Computed values

CaNiN in P42/mmc, P substituting for N, 1 in 8 by DFT (r2SCAN) => lattice constant c 7.125 angstrom, doped-site bond distance d_avg, averaged over the 2 nearest neighbours 1.973 angstrom, relative change in volume per atom 6.056 %
LiHTe in Pmc21, P_Te center (site 2 of 2), x_P = 12.5% by DFT (PBEsol) => lattice constant c 8.660 angstrom, avg. dopant–NN distance 1.437 angstrom
GaGeS3 in P-31m by HSE06+D3 (remark: doubtful: two programs disagree under rev-vdW-DF2) => lattice constant c 6.611 angstrom
Bi2Ag2Ba in Cmme, In_Bi center (5-fold site), 1 in every 12 substituted by DFT (PBEsol) => lattice constant c 11.73 angstrom, doped-site bond distance d_avg, averaged over the 5 nearest neighbours 2.735 angstrom, relative change in volume per atom -0.691 %
Cu2OCl2 in Fddd, S_Cl center, x_S = 25% by DFT (r2SCAN) => lattice constant c 9.830 angstrom, doped-site bond distance d_avg, averaged over the 2 nearest neighbours 2.158 angstrom, relative change in volume per atom 1.317 %
WC-type MoN, La_Mo center, x_La = 25% by DFT (r2SCAN) => lattice constant c 2.988 angstrom, doped-site bond distance d_avg, averaged over the 6 nearest neighbours 2.443 angstrom, relative change in volume per atom 19.68 %
scheelite-type VYO4, Te_V center, 1 in every 4 substituted by DFT (r2SCAN) => lattice constant c 11.16 angstrom, doped-site bond distance d_avg, averaged over the 4 nearest neighbours 1.916 angstrom, relative change in volume per atom 2.875 %
Ni4Si in I4/m, Zn_Ni center, x_Zn = 25% by DFT (r2SCAN) => lattice constant c 3.893 angstrom, doped-site bond distance d_avg, averaged over the 12 nearest neighbours 2.556 angstrom, relative change in volume per atom 5.816 %